First-principles data

NbMo₇ [Cmmm, #65] by DFT-PBEsol -> electrical resistivity at 300 K 4.9 μΩ cm
Ti6BSb2 [P-62m] by DFT (r2SCAN) (remark: doubtful) -> electrical resistivity at 300 K 70.2 μΩ cm
CoNi₂IrAl₄ [Pmmm, #47] by DFT-PBEsol -> electrical resistivity at 300 K 11.1 μΩ cm
Cu₃Si [I4/mmm, #139] by DFT-PBEsol -> electrical resistivity at 300 K 5.8 μΩ cm [observed: Cu3Si (phase not stated): resistivity 53 μΩ cm (film, 293 K)]
Ta₄W₂Mo₃ [P3̄m1, #164] by DFT (r2SCAN) -> electrical resistivity at 300 K 6.2 μΩ cm
LaRh₂Zn₄ [I4/mmm, #139] by DFT-PBEsol -> electrical resistivity at 300 K 29.8 μΩ cm
CaY3 [Pmm2] by DFT-PBEsol -> electrical resistivity at 300 K 87.8 μΩ cm
CuTiSn [P6₃mc, #186] by DFT (r2SCAN) -> electrical resistivity at 300 K 45.3 μΩ cm
ZrTi₂C [Cmmm, #65] by DFT (r2SCAN) -> electrical resistivity at 300 K 30.5 μΩ cm
Mg₂B [R3̄m, #166] by DFT (r2SCAN) -> electrical resistivity at 300 K 6.6 μΩ cm
YAlGa [P6̄m2, #187], cell parameters taken from YAlSi by DFT-PBEsol -> electrical resistivity at 300 K 23.5 μΩ cm
HfCuSn [F4̄3m, #216], cell parameters taken from HfIrSn by DFT (r2SCAN) -> electrical resistivity at 300 K 33.5 μΩ cm